Computed values

According to r²SCAN+rVV10, the etch step (*O)3Si(NH2) + HF(g) + H2O(g) → (*O)2SiF(NH2) + *OH + H2O(g) (HF breaking the Si-O back bond, with H2O as the proton's relay) on α-cristobalite SiO2(101) surface with 4.9 single silanols/nm² (1.63 nm² cell) (remark: this method missed its lab check on barriers) has an activation barrier (from the adsorbed state) of 1.05 eV, a transition-state energy (relative to the separated reactants) of -0.31 eV and a reverse barrier (from the adsorbed products) of 0.05 eV.

According to ωB97M-V//r²SCAN+rVV10, the etch step (*O)(*Si)(*SiH)SiF + HF(g) → (*O)(*Si)SiF2 + *SiH2 (HF breaking the Si-Si dimer bond; O inserted in one of its back bonds) on Si(100)-(2×1), with one H on each dimer atom (1.18 nm² cell) (remark: r2SCAN+rVV10 missed its lab check on barriers) has an activation barrier (from the adsorbed state) of 1.67 eV, a transition-state energy (relative to the separated reactants) of 1.31 eV and a reverse barrier of 3.30 eV.